Simulation summary

compound  space group  system  theory  remark  result
Co3MoNb3Ru5  Pmm2  +2% uniaxial strain along [001]  LDA  -  density of states within about 0.4 eV of the Fermi energy 1.015 states/eV per atom; strain energy 2.920 meV per atom; longitudinal stress in uniaxial tension (+) or compression (−) 4.113 GPa
NbTi  R-3m  -  PBE  -  density of states within about 0.4 eV of the Fermi energy 1.641 states/eV per atom
Ag4Au3In5  Cm  -2.25% biaxial strain in the (010) plane  PBEsol+D3(BJ)  -  density of states within about 0.4 eV of the Fermi energy 0.291 states/eV per atom
Co2Pt3Si10  I4/mmm  -  PBEsol  -  density of states within about 0.4 eV of the Fermi energy 0.182 states/eV per atom
Mo3ReS5Se3  Pm  +2% uniaxial strain along [010]  PBE+D3(BJ)  doubtful  density of states within about 0.4 eV of the Fermi energy 0.282 states/eV per atom
Ti4Ni4GeSi3  Pm  +6.75% shear strain between [010] and [001]  LDA  -  density of states within about 0.4 eV of the Fermi energy 0.504 states/eV per atom; strain energy 21.19 meV per atom; shear stress component 8.000 GPa
Li2SrTa2Se7  I4/mmm  -  LDA  -  density of states within about 0.4 eV of the Fermi energy 0.291 states/eV per atom
MoCu5  R-3c  +3% biaxial strain in the (0001) plane, other dimensions held  LDA  -  density of states within about 0.4 eV of the Fermi energy 0.819 states/eV per atom; strain energy 27.46 meV per atom; mean in-plane stress σ∥ (positive = tensile) 11.65 GPa
NiPtAg2Ru4  P4/mmm  on the lattice of NiPtAg2Cu4  vdW-DF  -  density of states within about 0.4 eV of the Fermi energy 1.284 states/eV per atom
O8TiV2W  Pm  -  TPSS  -  density of states within about 0.4 eV of the Fermi energy 0.344 states/eV per atom; spin polarization near EF 72.29 %; largest local magnetic moment (spin contribution) 1.552 μ_B
CuInO4Sn  Pmc21  -  PBE+U  doubtful  density of states within about 0.4 eV of the Fermi energy 0.073 states/eV per atom
C2Hf3Mo3N4  P3m1  +1.5% biaxial strain in the (11-20) plane, other dimensions held  revPBE  -  density of states within about 0.4 eV of the Fermi energy 0.412 states/eV per atom
TiP  Fm-3m  started as rocksalt  PBEsol  -  density of states within about 0.4 eV of the Fermi energy 0.621 states/eV per atom; relative total energy (P63/mmc phase taken as zero) -35.59 meV per atom
MoO6Te  P21/m  -  LDA  doubtful  density of states within about 0.4 eV of the Fermi energy 0.152 states/eV per atom
CN4Nb4SiTa4  C222  -4.5% biaxial strain in the (001) plane, other dimensions held  PBEsol  -  density of states within about 0.4 eV of the Fermi energy 0.378 states/eV per atom; strain energy 115.3 meV per atom; mean in-plane stress σ∥ (positive = tensile) -35.71 GPa
Co2PtNiAs2  P-62m  -  PBE  doubtful  density of states within about 0.4 eV of the Fermi energy 0.722 states/eV per atom
AlB5P6  Amm2  -  PBE  -  density of states within about 0.4 eV of the Fermi energy 0.063 states/eV per atom
HfS4V  P-6m2  spins ferromagnetic  LDA  -  density of states within about 0.4 eV of the Fermi energy 0.454 states/eV per atom; spin polarization near EF -13.13 %; largest local magnetic moment (spin contribution) 0.580 μ_B
C2NbV  P-6  -  r2SCAN  -  density of states within about 0.4 eV of the Fermi energy 0.434 states/eV per atom
Nb2Si5Ta8  C2/m  -  PBE  doubtful: the cells may differ in a second way, such as a distortion that only some of them made, so their differences needn't come from the stated change  density of states within about 0.4 eV of the Fermi energy 0.460 states/eV per atom
NbP2Ta  Pmm2  Pmm2 order with 25% unlike pairs  r2SCAN  -  density of states within about 0.4 eV of the Fermi energy 0.189 states/eV per atom
Al10Cu4Ru  R-3m  +1.6% biaxial strain in the (0001) plane  PBEsol  -  density of states within about 0.4 eV of the Fermi energy 0.344 states/eV per atom; strain energy 4.587 meV per atom; mean in-plane stress σ∥ (positive = tensile) 2.961 GPa
MoNb3S8  Pmm2  -  GFN1-xTB (tight binding)  doubtful: it relaxed to a cell whose proportions differ from the given one's by over 8%  density of states within about 0.4 eV of the Fermi energy 0.712 states/eV per atom
HfO6RuSr2  I4/m  -  PBE  -  density of states within about 0.4 eV of the Fermi energy 0.292 states/eV per atom; spin polarization near EF -73.81 %; largest local magnetic moment (spin contribution) 1.401 μ_B
Ba3Sn2Te7  I4/mmm  at 2 GPa  optB88-vdW  doubtful  density of states within about 0.4 eV of the Fermi energy 0.326 states/eV per atom
CrMnOsZr  I-4m2  on the lattice of ZrMoMnOs  r2SCAN  -  density of states within about 0.4 eV of the Fermi energy 1.092 states/eV per atom; spin polarization near EF 36.02 %; largest local magnetic moment (spin contribution) 3.831 μ_B
C3Ge3Si5Sn  P3m1  -1% uniaxial strain along [0001]  PBE  -  density of states within about 0.4 eV of the Fermi energy 0.122 states/eV per atom; strain energy 1.344 meV per atom; longitudinal stress in uniaxial tension (+) or compression (−) -2.528 GPa
NbO8TaW2  Cmm2  -2% biaxial strain in the (010) plane  PBEsol  -  density of states within about 0.4 eV of the Fermi energy 0.350 states/eV per atom; strain energy 20.21 meV per atom; mean in-plane stress σ∥ (positive = tensile) -14.60 GPa
CoRu3Si10Ti  R3m  on the lattice of TiCoNi3Si10  vdW-DF  -  density of states within about 0.4 eV of the Fermi energy 0.451 states/eV per atom
GeNi4Si3  P21/m  -  LDA  -  density of states within about 0.4 eV of the Fermi energy 0.285 states/eV per atom
Bi4SSe  Pc  -  r2SCAN  -  density of states within about 0.4 eV of the Fermi energy 0.449 states/eV per atom
Sn6C5Ge  P3m1  at 4 GPa  LDA  -  density of states within about 0.4 eV of the Fermi energy 0.161 states/eV per atom